compound & symmetry & theory & bulk modulus [GPa] \\
\hline
Ni2HfSnO6 & R3, No. 146 & r2SCAN+U & 196 \\
TaRuPd2 & P4/mmm, No. 123 & r2SCAN & 253 \\
Co2MnS4 & Fd-3m, No. 227 & r2SCAN & 104 \\
Ti3GaN & Cmcm, No. 63 & r2SCAN & 167 \\
La2MnC2 & C2/m, No. 12 & r2SCAN & 78 \\
Y6Rh2In & Immm, No. 71 & r2SCAN & 65 \\
Zr3Rh2AuZn3 & P-62m & r2SCAN & 147 \\
Gd2Si2O7 & P21/c & r2SCAN & 138 \\
Sr2AgRuO6 & R3, No. 146 & r2SCAN & 102 \\
TaPdB & Cmcm, No. 63 & r2SCAN & 258 \\
Ca2CuSi2 & C2/m, No. 12 & r2SCAN & 62 \\
Ca3AgC & P-1 & r2SCAN & 24 \\
FeRh4Ir & Pmmm, No. 47 & r2SCAN & 266 \\
Bi2MnTe4 & C2/m & r2SCAN+rVV10 & 31 \\
ZnZr6N3 & P21/m, No. 11 & r2SCAN & 149 \\
CaY2Si2 & P4/mbm, No. 127 & r2SCAN & 70 \\